Simulation summary

IGZO (P2/m, no. 10), W on the In site neighboring the F interstitial (W_{In}–F_{i}), ordered Ga and Zn rows, Q = +1, electron spin 1/2, site: In, coordination: 6 × O (d_avg = 2.19 Å), pseudo-Cs symmetry; DD-PBE0 on HSE06 geometries (remark: sensitive to the k-mesh); integrated spin density summed over all F sites 0.00 electrons; integrated spin density summed over all Ga sites 0.00 electrons; integrated spin density summed over all In sites 0.04 electrons; integrated spin density summed over all O sites 0.19 electrons; integrated spin density summed over all W sites 0.77 electrons; integrated spin density summed over all Zn sites 0.00 electrons